Computed values

Ho2CdTe4 [Fd-3m], temperature: 300; Boltzmann equation in the hybrid HSE06; mean lattice thermal conductivity at 300 K by the Boltzmann equation in HSE06: 2.08 W/(m K); lattice thermal conductivity in its worst direction at 300 K by the Boltzmann equation in HSE06: 2.08 W/(m K); ratio of the best direction's lattice thermal conductivity to the worst's at 300 K by the Boltzmann equation in HSE06: 1.00; mean width of the phonons, as a share of their frequency, at 300 K by the Boltzmann equation in HSE06: 2.02 %
BaGa2Se4 [Cccm], temperature: 300; Boltzmann equation in the hybrid HSE06; mean lattice thermal conductivity at 300 K by the Boltzmann equation in HSE06: 2.06 W/(m K); lattice thermal conductivity in its worst direction at 300 K by the Boltzmann equation in HSE06: 1.18 W/(m K); ratio of the best direction's lattice thermal conductivity to the worst's at 300 K by the Boltzmann equation in HSE06: 3.17; mean width of the phonons, as a share of their frequency, at 300 K by the Boltzmann equation in HSE06: 1.79 %; share of the lattice thermal conductivity that is tunnelling between modes at 300 K by the Boltzmann equation in HSE06: 4.78 %